| crystal | system | theory | remark | result |
|---|---|---|---|---|
| clean Si(001)-2×1, with one C atom in the nearest like top site that isn't bonded to the site | reaction BH3(g) → BH2* + H* (dissociative adsorption) at the two atoms of one dimer (bare Si and bare Si), 2.36 nm² cell | r²SCAN+rVV10 | - | ΔZPE‡ (transition state minus adsorbed state) -0.04 eV; zero-point correction to E_TS, with the separated reactants as the zero of energy 0.06 eV; ZPE contribution to the adsorption energy of the precursor state before reaction 0.10 eV; difference in zero-point energy between the product and the separated reactants (product minus reactants) 0.07 eV |
| Al(111) with its terrace covered by 0.9 H per nm² | etch step *AlH2 + *H → AlH3(g) (the Al is an adatom, and takes H from the terrace), 1.10 nm² cell | r²SCAN+rVV10 | the saddle may be that of another motion | ΔZPE‡ -0.01 eV |
| otherwise H-covered Si(001)-2×1, with its top layer of Ge | reaction PHC(CH3)3* → PH2* + CH2C(CH3)2(g) (β-hydride elimination; the group's β H atom goes to the P atom that bore the alkyl) at the two atoms of one dimer (Ge-PHC(CH3)3 and Ge-H), 2.36 nm² cell | r²SCAN+rVV10 | - | zero-point energy difference between transition state and initial state -0.17 eV; ΔE_ZPE of the reaction, with the products at infinite separation -0.19 eV |
| β-Si3N4(0001) substrate with reactive-site densities of 6.0 NH2/nm² and 6.0 NH/nm² | reaction N-WF5* + NH3 → N-WF4(NH2)* + HF (co-reactant's ligand exchange; following N-H* + WF6 → N-WF5* + HF; the grafted W is bonded to one N of the surface; one surface proton has also moved), 1.50 nm² cell | r²SCAN+rVV10 | - | ΔZPE‡ (transition state minus adsorbed state) 0.04 eV; zero-point correction to E_TS, with the separated reactants as the zero of energy 0.12 eV; ZPE contribution to the adsorption energy of the precursor state before reaction 0.08 eV; ZPE correction to the reaction energy, separated reactants → separated products -0.01 eV |
| a-InGaZnO4 with 6.9 OH/nm² | reaction O-H* + O-Mg(C5H5)* → (O)2Mg* + CpH (later ligand exchange; following O-H* + MgCp2 → O-Mg(C5H5)* + CpH; the grafted Mg is bonded to one O and one OH of the surface), 1.16 nm² cell | r²SCAN+rVV10 | one patch of a glass that a learned potential made | zero-point energy difference between transition state and initial state -0.12 eV |
| hydroxylated bixbyite In2O3(111), with 3.4 bridging OH per nm² | reaction O-ZnEt* + H2O → O-Zn(OH)* + C2H6 (co-reactant's ligand exchange; following O-H* + ZnEt2 → O-ZnEt* + C2H6; the grafted Zn is bonded to one O and one OH of the surface), 1.78 nm² cell | r²SCAN+rVV10 | - | ΔZPE‡ (transition state minus adsorbed state) -0.15 eV; zero-point correction to E_TS, with the separated reactants as the zero of energy -0.02 eV; ZPE contribution to the adsorption energy of the precursor state before reaction 0.13 eV; ZPE correction to the reaction energy, separated reactants → separated products 0.09 eV |
| otherwise clean Si(001)-2×1 at ε∥ = +3.0% | reaction SiH2* → SiH* + H* (decomposition of an adsorbed fragment; the group's H moves to a surface Si atom that is two bonds from its site) bridging the two atoms of one dimer (Si and Si), 2.51 nm² cell | r²SCAN+rVV10 | a bare dimer is flat rather than buckled in some state; on this stretched face a flat dimer may be lower | zero-point energy difference between transition state and initial state -0.10 eV |
| SiO2(101) surface (α-cristobalite) bearing 4.9 OH/nm² as single silanols | reaction O-H* + Si(nPr)Cl3 → O-SiCl3* + C3H8 (first ligand exchange), 1.63 nm² cell | r²SCAN+rVV10 | - | ΔZPE‡ (transition state minus adsorbed state) -0.12 eV; zero-point correction to E_TS, with the separated reactants as the zero of energy -0.10 eV; ZPE contribution to the adsorption energy of the precursor state before reaction 0.02 eV; ZPE correction to the reaction energy, separated reactants → separated products 0.00 eV |
| bare TiO2 anatase (101) | etch step SF6(g) → F (on 1 Ti) + SF5 (on 1 O) (SF6 breaking its S-F bond), 1.16 nm² cell | r²SCAN+rVV10 | - | zero-point energy correction to the activation barrier, relative to the adsorbed state -0.06 eV; ZPE(TS) − ZPE(separated reactants) -0.05 eV; zero-point energy contribution to the adsorption energy prior to reaction 0.01 eV; reaction ZPE change, ΔZPE_rxn (product minus separated reactants) 0.00 eV |
| Mo(110) with its terrace covered by 3.6 I per nm² | etch step *MoI2 + *I → MoI3(g) (the Mo is an adatom, and takes I from the terrace), 1.12 nm² cell | r²SCAN+rVV10 | another form of the site takes a further ligand with no barrier | ΔZPE‡ 0.00 eV |
| pristine monoclinic ZrO2(-111) | etch step *Zr + *OH + HBr(g) → *Zr-Br + H2O(g) (HBr turning OH into H2O; once the site has reacted with 1 HBr), 1.33 nm² cell | r²SCAN+rVV10 | - | zero-point energy correction to the activation barrier, relative to the adsorbed state 0.00 eV; ZPE(TS) − ZPE(separated reactants) 0.04 eV; zero-point energy contribution to the adsorption energy prior to reaction 0.04 eV; ZPE correction to the reaction energy (separated reactants → separated products) 0.07 eV |
| hydrogen-passivated germanium (001) surface with 2×1 periodicity | reaction C (second layer) + Ge (top layer) → C (top layer) + Ge (second layer) (direct exchange between the top two layers; the two bonded atoms swap places directly, with no adatom or vacancy to help), 2.56 nm² cell | r²SCAN+rVV10 | a structure isn't fully relaxed | zero-point energy difference between transition state and initial state -0.08 eV |
| Si0.25Ge0.75(001) 2×1 surface with spectator H adatoms away from the reaction site | reaction SiH2Cl2(g) → SiH2Cl* + Cl* (dissociative adsorption) at the two atoms of one dimer (bare Si and bare Si), 2.51 nm² cell | r²SCAN+rVV10 | one random arrangement of the alloy | ΔZPE‡ (transition state minus adsorbed state) -0.01 eV; zero-point correction to E_TS, with the separated reactants as the zero of energy 0.00 eV; ZPE contribution to the adsorption energy of the precursor state before reaction 0.01 eV; difference in zero-point energy between the product and the separated reactants (product minus reactants) 0.02 eV |
| clean Si(001)-(2×1) surface with Ge as the topmost atomic layer | reaction P (second layer) + Ge (top layer) → P (top layer) + Ge (second layer) (direct exchange between the top two layers; the two bonded atoms swap places directly, with no adatom or vacancy to help), 2.36 nm² cell | r²SCAN+rVV10 | - | zero-point energy difference between transition state and initial state -0.04 eV; change in zero-point energy on reaction 0.01 eV |
| m-HfO2(001) surface hydroxylated with 7.6 bridge-bonded OH per nm² | reaction O-H* + O-HfCl3* → (O)2HfCl2* + HCl (later ligand exchange; following O-H* + HfCl4 → O-HfCl3* + HCl; the grafted Hf is bonded to two O and one OH of the surface; one surface proton has also moved), 1.06 nm² cell | r²SCAN+rVV10 | the saddle may be that of another motion | zero-point energy difference between transition state and initial state -0.08 eV |
| clean Si(001)-(2×1) surface with Ge as the topmost atomic layer | reaction In (adatom) + Ge (top layer) → In (top layer) + Ge (adatom) (an adatom's exchange into the top layer), 2.36 nm² cell | r²SCAN+rVV10 | its electronic state is in doubt | zero-point energy difference between transition state and initial state -0.02 eV |
| clean Si(001)-2×1 with a single P atom immediately beneath the site | reaction PH3(g) → PH2* + H* (dissociative adsorption) at the two atoms of one dimer (bare Si and bare Si), 2.36 nm² cell | r²SCAN+rVV10 | the adsorbed state is at another site | ΔZPE‡ (transition state minus adsorbed state) -0.08 eV; ZPE contribution to the adsorption energy of the precursor state before reaction 0.09 eV |
| clean GaN(0001) with N adatoms, strained by +3.0% in its plane | reaction 2 N (adatoms) → N2(g) (desorption of a group V dimer) at two adatoms in neighbouring hollows (bare N and bare N), not counting the cost of moving one adatom there from the 2×2 pattern, 1.11 nm² cell | r²SCAN+rVV10 | the surface rearranged as it relaxed | zero-point energy difference between transition state and initial state -0.08 eV; ΔE_ZPE of the reaction, with the products at infinite separation -0.10 eV |
| bare Ir(111) facet | reaction Et* + H* → C2H6 (ligand's removal by adsorbed hydrogen; following C2H6 → Et* + H*), 1.02 nm² cell | r²SCAN+rVV10 | - | zero-point energy difference between transition state and initial state -0.03 eV; ΔE_ZPE of the reaction, with the products at infinite separation 0.09 eV |
| hydroxylated α-Al2O3(0001), with 15.3 bridging OH per nm² | reaction O-H* + O-SiCl3* → (O)2SiCl2* + HCl (later ligand exchange; following O-H* + SiCl4 → O-SiCl3* + HCl; the grafted Si is bonded to one O of the surface), 1.37 nm² cell | r²SCAN+rVV10 | - | zero-point energy difference between transition state and initial state -0.12 eV; ΔE_ZPE of the reaction, with the products at infinite separation -0.14 eV |
| strained Si(001)-2x1:Cl (+1.5% in-plane, negative for compression) | reaction Sn (second layer) + Si (top layer) → Sn (top layer) + Si (second layer) (direct exchange between the top two layers; the two bonded atoms swap places directly, with no adatom or vacancy to help), 2.44 nm² cell | r²SCAN+rVV10 | - | zero-point energy difference between transition state and initial state -0.05 eV; change in zero-point energy on reaction -0.01 eV |
| H-passivated Ge(110) | reaction GeH4(g) + H* → GeH3* + H2(g) (exchange with a surface group; the molecule's Ge atom gives one of its own H atoms to the leaving group, and takes the surface's) at a surface Ge atom, 1.36 nm² cell | r²SCAN+rVV10 | the saddle covers only part of the step | ΔZPE‡ (transition state minus adsorbed state) -0.12 eV; zero-point correction to E_TS, with the separated reactants as the zero of energy -0.09 eV |
| Re(0001) with 3.8 Cl per nm² on its terrace | etch step *ReCl4 + *Cl → ReCl5(g) (the Re is an adatom, and takes Cl from the terrace), 1.05 nm² cell | r²SCAN+rVV10 | - | ΔZPE‡ 0.00 eV |
| clean Si(001)-(2×1) surface with As as the topmost atomic layer | reaction P (adatom) + As (top layer) → P (top layer) + As (adatom) (an adatom's exchange into the top layer), 2.36 nm² cell | r²SCAN+rVV10 | - | zero-point energy difference between transition state and initial state -0.01 eV; change in zero-point energy on reaction 0.00 eV |
| uncovered W(110) surface | etch step SF6(g) → 3 F (each on 1 W) + SF3 (near the surface, with no covalent bond to it), where the SF3 is held as a cation (SF6 breaking its S-F bond), 1.13 nm² cell | r²SCAN+rVV10 | - | zero-point energy correction to the activation barrier, relative to the adsorbed state -0.10 eV; ZPE(TS) − ZPE(separated reactants) -0.09 eV; zero-point energy contribution to the adsorption energy prior to reaction 0 eV; reaction ZPE change, ΔZPE_rxn (product minus separated reactants) -0.15 eV |
| biaxially strained (−1.5%) clean Si(001)-(2×1) | reaction Ga (second layer) + Si (top layer) → Ga (top layer) + Si (second layer) (direct exchange between the top two layers; the two bonded atoms swap places directly, with no adatom or vacancy to help), 2.29 nm² cell | r²SCAN+rVV10 | - | zero-point correction to the activation barrier (from an intermediate) -0.04 eV; change in zero-point energy on reaction 0.01 eV |
| bare (001) surface of monoclinic WO3 | reaction MoO2Cl2 → MoO2Cl* + Cl* (dissociative adsorption), 1.08 nm² cell | r²SCAN+rVV10 | - | ΔZPE‡ (transition state minus adsorbed state) 0.00 eV; zero-point correction to E_TS, with the separated reactants as the zero of energy 0.04 eV; ZPE contribution to the adsorption energy of the precursor state before reaction 0.03 eV; difference in zero-point energy between the product and the separated reactants (product minus reactants) 0.04 eV |
| bare Si(001)-2×1 surface | reaction BH3(g) → BH2* + H* (dissociative adsorption; BH2 goes to the Sb atom and H to the Si atom) at the two atoms of one dimer (bare Si and bare Sb), 2.36 nm² cell | r²SCAN+rVV10 | the adsorbed state is at another site | ΔZPE‡ (transition state minus adsorbed state) -0.07 eV; ZPE contribution to the adsorption energy of the precursor state before reaction 0.09 eV |
| clean Si(001)-2x1, one As in the nearest non-bonded like site of the top layer | reaction SiH3CH3(g) → SiH2CH3* + H* (dissociative adsorption) at the two atoms of one dimer (bare Si and bare Si), 2.36 nm² cell | r²SCAN+rVV10 | - | ΔZPE‡ (transition state minus adsorbed state) -0.02 eV; zero-point correction to E_TS, with the separated reactants as the zero of energy 0.01 eV; ZPE contribution to the adsorption energy of the precursor state before reaction 0.03 eV; difference in zero-point energy between the product and the separated reactants (product minus reactants) 0.05 eV |
| Rh(111) with its terrace covered by 6.0 Cl per nm² | etch step *RhCl2 + *Cl → RhCl3(g) (the Rh is an adatom, and takes Cl from the terrace), 0.99 nm² cell | r²SCAN+rVV10 | another form of the site takes a further ligand with no barrier; its electronic state is in doubt; r2SCAN+rVV10's magnetism here may be an artefact | ΔZPE‡ 0.00 eV |